Simulation summary

| Compound | Space group | Functional | Formation energy [eV per atom] |
|---|---|---|---|
| MgPdIn | F-43m | r²SCAN+rVV10 | -0.47 |
| holmium manganese oxide (Ho<sub>2</sub>Mn<sub>2</sub>O<sub>7</sub>) | Fd-3m | r²SCAN | -2.98 |
| lutetium magnesium aluminum nitride (LuMg<sub>24</sub>Al<sub>15</sub>N<sub>32</sub>) | P1 | r²SCANh | -1.13 |
| KRh2P2 | I4/mmm | r²SCAN | -0.85 |